DFT results

Calculations on a C atom (in C4H10Al; bonded to 3 H and C; C-C 1.54 Å) of the adsorbed product of the step O-H* + AlEt3 → O-AlEt2* + C2H6 on non-crystalline Ta2O5 carrying 4.7 OH per nm² of surface (coverage 0.79 per nm²) with r2SCAN on r2SCAN+rVV10 geometries (remark: one small patch, and a learned potential made the glass; the surface is metastable, as it has a lower form; the product may have lower forms) yield a net Bader charge of the carbon atom in the ground state of 0.05 e, a Bader charge on C in the core-hole state, including the charge of the hole of -1.06 e and an increase in the adsorbate's Bader electron population with the core hole (an overestimate of the charge transfer) of 0.08.

With RPBE//rev-vdW-DF2, we obtain for the reaction Al(N(CH3)2)3* → Al(N(CH3)2)2* + N(CH3)2* on Al/Cu-terminated θ-CuAl2(101) (remark: this method puts whole depositions too far uphill) a ΔE_rxn (species adsorbed separately) of 0.03 eV.

With optB88-vdW//rev-vdW-DF2, we obtain for Ir(hfac)(CO)2 adsorbed on Ir(111) precovered with 1.2 hfac per nm² (1.61 nm² cell, hfac: hexafluoroacetylacetonate) (remark: the same calculation in rev-vdW-DF2 missed its lab check on clean surfaces) an E_ads (negative if bound) of -3.04 eV and a change in adsorbate binding energy from the clean surface (positive = weakened, negative = strengthened) of -0.20 eV.

Calculations on WCl5 on Si-terminated tetragonal WSi2(112) with 5.6 preadsorbed I atoms per nm² (1.24 nm² cell) with RPBE//rev-vdW-DF2 (remark: the layer has a lower arrangement that the search missed; may include a further rebuilding of the surface; a rough estimate, and no saddle; the path's top lies elsewhere) yield an energy cost of forcing the molecule through the layer, with respect to the gas of 3.01 eV.

Calculations on a surface Cu atom (bonded to 9 Cu, and to C of the adsorbate; 0.1 Å above the adsorbate-free surface's top heavy atom; one of 2 alike) beside intact adsorbed CF2 on uncovered (111) face of copper (coverage 1.14 per nm²) with r2SCAN on r2SCAN+rVV10 geometries yield a net Bader charge of the copper atom in the ground state of 0.10 e and a Bader charge on Cu in the core-hole state, including the charge of the hole of 0.56 e.

With HSE06-D3(BJ)//r2SCAN+rVV10, we obtain for the ligand transfer F* + HCOOH → HCOO* + HF, which hands HCOO to a top Hf atom (originally bonded to 6 F) on HfF4(100) (1.52 nm² cell) (remark: r2SCAN+rVV10 missed its lab check on barriers; the product has a lower form) an overall activation barrier including product desorption (maximum energy increase from any state to a subsequent one) of 1.68 eV.

With rev-vdW-DF2//r2SCAN+rVV10, we obtain for the reaction AlMe3 → AlMe2* + Me* (dissociative adsorption) on bare Ag(111) (1.15 nm² cell) (remark: r2SCAN+rVV10 missed its lab check on barriers) an activation energy with respect to the adsorbed reactant of 0.71 eV, a transition-state energy relative to the separated reactants of 0.08 eV, a ΔE‡_rev of 0.01 eV and an overall activation energy, largest rise from any state to a later one of 0.71 eV.

With HSE06 on r2SCAN geometries, we obtain for interstitial Cu at the P core of the 30° Shockley partial in GaP (F-43m) (Burgers vector 1/6⟨112⟩, line along ⟨110⟩, glide plane (111), core structure: glide set, with its core atoms paired along the line, one defect per 15.4 Å of line) (remark: not checked against measurements; includes the potential of a charged line, which depends on the cell) a core-site defect level (+1/-1) above bulk E_v of 0.44 eV.

Calculations on the aqueous cleavage of the Si-O bond of Si(OSiH3)F2-OSiH3 (a cluster model of SiO2) by F⁻ (no further explicit waters, etchant at 1 mol/L, associative path) with r2SCAN-D4/SMD//B3LYP-D4 (remark: this method missed its lab check; rough, as its top isn't a saddle; with so few waters the barrier may be far off) yield a Gibbs free energy barrier at 25 °C (largest rise from the reactants or any preceding minimum) of 118.3 kJ/mol and a log10 of the per-bond transition state theory rate in s⁻¹ at 25 °C in 1 M etchant of -7.9.

With r2SCAN+rVV10, we obtain for a single Cl atom on free-standing monolayer 1H-WS2 with two S vacancies, one per face, as close together as possible (remark: r2SCAN+rVV10 missed the one such barrier measured; bonds of the sheet break open; the atom probably desorbs more easily than it passes) a penetration barrier through the sheet from the landing site of 3.97 eV.

With r²SCAN, we obtain for La diffusion by exchange with a vacancy in trinickel silicide (Ni3Si) (Pm-3m, no. 221) (on Ni's site, paired with a vacancy of Ni, rich limits set by the pure elements or spontaneous vacancies, ignoring other compounds) (remark: this method missed its lab check; an upper bound; diffusion in real samples may be far faster) an activation energy of diffusion with equilibrium vacancies, Ni-rich of 1.64 eV and an activation energy of diffusion with equilibrium vacancies, Si-rich of 1.06 eV.

Calculations on defect complex of an oxygen vacancy and an added nitrogen atom near the a-HfO2/a-In2O3 heterointerface (2.0 Å into the amorphous HfO2 from interface 1) with r²SCAN (remark: one site in one model; the passivant doesn't stay bonded at the defect; the defect moves or rebonds away from this site; includes a wider rearrangement of the stack; the same calculation in HSE06 missed its lab check) yield an E_t − E_v (+5/+4), a-In2O3 of 0.36 eV.

Calculations on Ga-Y co-doped h-BN-like AlN (16.7% Ga, 16.7% Y of cation sites), constrained to be planar (stress-free, one quasi-random Al32Ga8Y8N48 cell) with r²SCAN (remark: not checked against measurements) yield a cell parameter a of 3.412 Å and a lattice constant c of 4.440 Å.

Calculations on Ni interstitial in a-Ta2O5 (charge 0, mean over cells' lowest sites) with r2SCAN+rVV10 on r2SCAN geometries (remark: not checked against measurements; a learned potential made the glass) yield a solution energy with respect to elemental bulk Ni of 1.39 eV and a solution energy (atomic Ni reference) of -3.46 eV.

Calculations on an As dangling bond (backed by two Ga) near the interface of Al2O3 on As-terminated GaAs(001) (0.7 Å into the GaAs from interface 1, the upper As-terminated (001) face of GaAs against Al2O3, total charge 0, reaction: As-H + H′2 → As-H′ + HH′) with HSE06 (remark: one path at one site in one model; an end point may not be fully relaxed; more than one step, with one saddle converged; not checked against measurements) yield a saddle-point energy measured from the neutral passivated site and a gas-phase H2 molecule at infinite separation of 1.53 eV.

With harmonic transition-state theory on r2SCAN+rVV10//rev-vdW-DF2, we obtain for the reaction Pt(CH3)3(Cp)* → Pt(cyclo[CCHCHCHCH])(CH3)3* + H* on Si-terminated PtSi(011) (axes b < a < c) precovered with 5.7 Cl per nm² (1.58 nm² cell) (remark: the same calculation in rev-vdW-DF2 missed its lab check on clean surfaces' barriers; the surface itself rearranges; the layer rearranges into a higher form than its reference, and a lower one may exist; may be too fast, as any rise to the separated fragments isn't counted) a lg(k_fwd/s⁻¹) at 200 °C of -1.0, a lg(k_fwd/s⁻¹) at 300 °C of 1.2, a lg(k_fwd/s⁻¹) at 400 °C of 2.8 and a log10 of the reactive sticking coefficient at 300 °C, neglecting site blocking by the layer of -12.7.

Calculations on a Ga atom (bonded to 4 O; to 5 O without the defect; 3.90 Å from the defect) at an O vacancy (charge 0; the missing O was bonded to 2 Ga and 1 Zn; nearest metals Ga at 1.5 Å, Ga at 1.7 Å, Ga at 3.5 Å, Ga at 3.6 Å and Zn at 3.6 Å) in a-Ga-Zn-O (cation ratio Ga:Zn = 1:1) with r²SCAN (remark: such values missed their lab check; a learned potential made the glass; includes a lasting rearrangement of the glass) yield a C_Q(⁷¹Ga) of -19.9 MHz and an asymmetry η_Q of the quadrupole coupling tensor of 0.83.

Calculations on adsorbed Ru(CO)4 on the aluminum-terminated (100) surface of RuAl already bearing 7.4 CO per square nanometer (1.07 nm² cell) with rev-vdW-DF2 (remark: this method missed its lab check on clean surfaces; an adsorbed state may be short-lived) yield an E_ads (negative if bound) of -2.41 eV.

With LC-ωPBE-D3(BJ)/SMD//B3LYP-D4, we obtain for water attack on a SiF3-CH2Si(OH)3 cluster representing SiC or SiCO with Si–C bond rupture in aqueous medium (3 further explicit waters, in pure water, associative path) (remark: this method missed its lab check; no saddle was found, so a constrained structure stands in for it) a Gibbs energy of activation Δ‡G for TS1 measured from the isolated reactants (formation of the Si-O bond, 25 °C) of 23.8 kJ/mol.

With ωB97X-D3(BJ), we obtain for the gas-phase oxidative addition of CH3CH2I to Cu(acac) to give Cu(C2H5)(acac)I (acac: acetylacetonate) a carbon–iodine distance across the broken bond in the product of 2.96 Å, a MBO(C···I) for the cleaved bond in the product of 0.18, a r_Cu–C (new bond, product geometry) of 1.97 Å, a MBO of the newly formed Cu–C bond in the product of 0.79, a r_Cu–I (new bond, product geometry) of 2.42 Å and a MBO of the newly formed Cu–I bond in the product of 0.93.

With r2SCAN ΔSCF on r2SCAN+rVV10 geometries, we obtain for a C atom (in C9H21O3Ti; bonded to H, O and 2 C; C-O 1.42 Å, C-C 1.52 Å) of the adsorbed product of the step Ti(OiPr)4 → Ti(OiPr)3* + OiPr* on clean wurtzite ZnO(10-10) (coverage 0.75 per nm²) (remark: not checked against measurements; the product may have lower forms) a core-level C 1s binding-energy shift (relative to C bonded to H, O and 2 C in gaseous Ti(OiPr)4) of 0.66 eV, an initial-state part of the C 1s shift (relative to C bonded to H, O and 2 C in gaseous Ti(OiPr)4) of 1.67 eV and a final-state (screening) part of the C 1s shift (relative to C bonded to H, O and 2 C in gaseous Ti(OiPr)4) of -1.01 eV.

Calculations on AlCl adsorbed on Al/Cu-terminated η2-CuAl (001) (b < c < a axis convention) with rev-vdW-DF2 (remark: this method missed its lab check on binding energies) yield an adsorption Gibbs free energy ΔG_ads(T, p) at T = 200 °C and p = 10 Pa, harmonic approximation of -0.70 eV, an adsorption Gibbs free energy ΔG_ads(T, p) at T = 300 °C and p = 10 Pa, harmonic approximation of -0.46 eV and an adsorption Gibbs free energy ΔG_ads(T, p) at T = 400 °C and p = 10 Pa, harmonic approximation of -0.22 eV.

With r2SCAN+rVV10, we obtain for a C atom (in C4H12NOSi; bonded to N and 3 C) of the adsorbed product of the step O-SiH2(NHtBu)* + OH → O-SiH(NHtBu)(OH)* + H (earlier: SiH2(NHtBu)2 binds at O-H and loses NHtBu as tBuNH2) on hydroxylated α-cristobalite SiO2(101) (single silanols, 4.9 OH/nm²) (coverage 0.61 per nm²) (remark: the product may have lower forms) a d_C-N of 1.49 Å, a length of the C–C bond of 1.53 Å and a height relative to the topmost heavy atom of the surface before adsorption of 2.4 Å.

Calculations on WCl5 adsorption on fluorinated bixbyite Y2O3(111), bridging F coverage 3.1 nm⁻² (coverage 0.52 per nm², intact) with RPBE-D3//r2SCAN+rVV10 (remark: not checked against measurements) yield an adsorption energy E_ads (negative = exothermic) of -2.73 eV.

Calculations on gaseous CrO2Et2 (name: diethyldioxochromium) with B2GP-PLYP-D3(BJ)//ωB97X-D3(BJ) (remark: not checked against measurements; spin-contaminated) yield an adiabatic ionization energy (rearranged cation) of 8.43 eV, an EA_ad of 1.64 eV and an anion VDE of 1.97 eV.

Calculations on the second transition state in the aqueous cleavage of the Si-O bond of Si(OH)3-OH by HF2⁻ (2 further explicit waters, etchant at 1 mol/L, associative path; at this point: Si-O breaks and H transfer) with ωB97M-V/SMD//B3LYP-D4 yield a Wiberg index of the scissile Si–O bond to the leaving group of 0.34, an intrinsic atomic orbital (IAO) charge on the Si center of 1.93 e and an IAO charge on the leaving O of -0.73 e.

With r2SCAN ΔSCF on r2SCAN+rVV10 geometries, we obtain for a C atom (bonded to 3 H and C; one of 3 alike) of intact adsorbed (2,4-dimethylpentadienyl)(ethylcyclopentadienyl)ruthenium on OH-terminated m-HfO2(-111) (terminal OH: 2.3 nm⁻², bridging OH: 2.3 nm⁻²) (coverage 0.76 per nm²) (remark: not checked against measurements) a core-level C 1s binding-energy shift (relative to C bonded to 3 H and C in gaseous Ru(EtCp)(dmpd), C-C 1.50 Å) of -0.25 eV, an initial-state part of the C 1s shift (relative to C bonded to 3 H and C in gaseous Ru(EtCp)(dmpd), C-C 1.50 Å) of 0.70 eV and a final-state (screening) part of the C 1s shift (relative to C bonded to 3 H and C in gaseous Ru(EtCp)(dmpd), C-C 1.50 Å) of -0.95 eV.

Calculations on a Ga substitutional on Al in ScAl (Pm-3m, no. 221) with PBEsol on r2SCAN geometries (remark: not checked against measurements) yield a solution energy of Ga relative to bulk Ga and bulk Al of -0.30 eV.

With r²SCAN, we obtain for an O atom (bonded to 1 In and 2 Ga; 2.71 Å from the defect) at an O vacancy with one H 4.3 Å away (charge -1; as H on metal; the missing O was bonded to 1 In and 2 Ga; the metals nearest to the vacant site are Ga at 1.6 Å, Ga at 1.7 Å, In at 1.8 Å, Ga at 2.7 Å and Ga at 4.2 Å) in amorphous In-Ga oxide (In:Ga = 1:1) (remark: such values missed their lab check; a learned potential made the glass; metals trap two of the electrons, and in HSE06 such forms are almost never as stable as charge +1) an electric quadrupole coupling constant C_Q of the O-17 nucleus of 6.15 MHz and an asymmetry η_Q of the quadrupole coupling tensor of 0.52.

With HISS, we obtain for a Mn substitutional on Ga next to a S substitutional on N in alpha-gallium(III) nitride (net spin 4 μB at charge +1 and 5 μB at charge 0, in a metastable form at charge +1) (remark: such values missed their lab check) an E_em for electron capture at q = +1 (vertical, if radiative) of 2.00 eV, a vertical optical ionization energy, electron to the conduction band, initial charge state 0 of 3.54 eV, a vertical luminescence energy for valence-band hole capture, initial defect charge 0 of 0.52 eV and a vertical photoionization energy for hole emission from charge state +1 of 2.06 eV.

With HSE06 on r2SCAN geometries, we obtain for an O atom (bonded to 2 Ga and 1 Zn; 2.89 Å from the defect) at an O vacancy holding one H (charge +1; as H on metal; the missing O was bonded to 1 In, 2 Ga and 1 Zn; nearest metals Ga at 1.8 Å, Zn at 2.1 Å, Ga at 2.3 Å, In at 2.4 Å and Ga at 3.5 Å) in non-crystalline In–Ga–Zn oxide with [In]:[Ga]:[Zn] = 1:4:1 (remark: such values missed their lab check; a learned potential made the glass) an electric quadrupole coupling constant C_Q of the O-17 nucleus of 5.60 MHz.

Calculations on the gas-phase reaction PtCl2(CO)2 + HBr → PtBrCl(CO)2 + HCl with ωB97M-V//ωB97X-D3(BJ) yield a κ_Eck at 100 °C for the highest-lying TS of 1.3, a κ_Eck at 200 °C for the highest-lying TS of 1.2, a κ_Eck at 300 °C for the highest-lying TS of 1.1 and a κ_Eck at 400 °C for the highest-lying TS of 1.1.